Within DFT-r2SCAN, Sc₂GeSi (P2₁/m, #11) is found to have a σ_abs/V for a small spherical nanoparticle in water at λ = 400–700 nm of 13 μm²/μm³ and a σ_abs/V for a small spherical nanoparticle in water at λ = 700–1350 nm of 7.5 μm²/μm³. Mg₃Al₁₁ (Immm, #71) was studied in DFT-r2SCAN, where its σ_abs/V for a small spherical nanoparticle in water at λ = 400–700 nm equals 4.4 μm²/μm³ and its σ_abs/V for a small spherical nanoparticle in water at λ = 700–1350 nm equals 1.6 μm²/μm³. Within DFT-r2SCAN, Ca₆Mg₂In (P3̄m1, #164) is found to have a σ_abs/V for a small spherical nanoparticle in water at λ = 400–700 nm of 49 μm²/μm³ and a σ_abs/V for a small spherical nanoparticle in water at λ = 700–1350 nm of 5.0 μm²/μm³. Nb₄MoMn (P4/mmm, #123) was studied in DFT-r2SCAN, where its σ_abs/V for a small spherical nanoparticle in water at λ = 400–700 nm equals 9.7 μm²/μm³ and its σ_abs/V for a small spherical nanoparticle in water at λ = 700–1350 nm equals 3.6 μm²/μm³. EuAgTiO4 (Pbcm) was studied in DFT-r2SCAN, where its σ_abs/V for a small spherical nanoparticle in water at λ = 400–700 nm equals 2.4 μm²/μm³ and its σ_abs/V for a small spherical nanoparticle in water at λ = 700–1350 nm equals 1.7 μm²/μm³. Ca6GaSn2 (P-62m) was studied in DFT-r2SCAN, where its σ_abs/V for a small spherical nanoparticle in water at λ = 400–700 nm equals 26 μm²/μm³ and its σ_abs/V for a small spherical nanoparticle in water at λ = 700–1350 nm equals 5.4 μm²/μm³. Ag₂GeTe₄ (I4̄2m, #121) was studied in r2SCAN+rVV10, where its σ_abs/V for a small spherical nanoparticle in water at λ = 400–700 nm equals 19 μm²/μm³ and its σ_abs/V for a small spherical nanoparticle in water at λ = 700–1350 nm equals 14 μm²/μm³. Tb₃Rh₃Ga₈ (Immm, #71) was studied in DFT-r2SCAN, where its σ_abs/V for a small spherical nanoparticle in water at λ = 400–700 nm equals 13 μm²/μm³ and its σ_abs/V for a small spherical nanoparticle in water at λ = 700–1350 nm equals 5.5 μm²/μm³. YCuP₂ (P4/nmm, #129) was studied in DFT-r2SCAN, where its σ_abs/V for a small spherical nanoparticle in water at λ = 400–700 nm equals 16 μm²/μm³ and its σ_abs/V for a small spherical nanoparticle in water at λ = 700–1350 nm equals 6.7 μm²/μm³. Within DFT-r2SCAN, CaAu₂P (Cm, #8) is found to have a σ_abs/V for a small spherical nanoparticle in water at λ = 400–700 nm of 6.3 μm²/μm³ and a σ_abs/V for a small spherical nanoparticle in water at λ = 700–1350 nm of 8.9 μm²/μm³. SrLa2Rh2 (C2/m) was studied in DFT-r2SCAN, where its σ_abs/V for a small spherical nanoparticle in water at λ = 400–700 nm equals 16 μm²/μm³ and its σ_abs/V for a small spherical nanoparticle in water at λ = 700–1350 nm equals 6.2 μm²/μm³. Within DFT-r2SCAN, Sc₄SnAsTe₂ (P2/m, #10) is found to have a σ_abs/V for a small spherical nanoparticle in water at λ = 400–700 nm of 14 μm²/μm³ and a σ_abs/V for a small spherical nanoparticle in water at λ = 700–1350 nm of 6.2 μm²/μm³.